- InGaZnO4 (R3m) with Si on 11.1% of the In sites (1.4×10²¹ cm⁻³), crystal with Ga and Zn in separate layers, periodic array of neutral dopants, at the undoped r2SCAN lattice, no spin-orbit coupling: HSE06 on r2SCAN geometries (remark: not checked against measurements) free-electron density normalized to the dopant density (n/N_dop) 1, computed undoped host band gap 2.995 eV
- germanium (space group Fd-3m) substitutionally doped with arsenic to 8.1×10²⁰ atoms/cm³ (1.85 atomic percent), periodic array of neutral dopants, at the undoped r2SCAN lattice, no spin-orbit coupling, conduction band edge taken at L: LAK on r2SCAN geometries (remark: not checked against measurements) free-electron density normalized to the dopant density (n/N_dop) 1
- In2O3 (Ia-3) with Cl on 4.17% of the O sites (1.9×10²¹ cm⁻³), periodic array of neutral dopants, at the undoped r2SCAN lattice, no spin-orbit coupling: r2SCAN (remark: not checked against measurements) free-electron density normalized to the dopant density (n/N_dop) 1
- β-Ga2O3 (C2/m) containing Hf_Ga defects at 6.3×10²⁰ cm⁻³ (1.67% of all Ga sites), periodic array of neutral dopants, site beside 6 O, at the undoped r2SCAN lattice, no spin-orbit coupling: TASK on r2SCAN geometries (remark: not checked against measurements) free-electron density normalized to the dopant density (n/N_dop) 1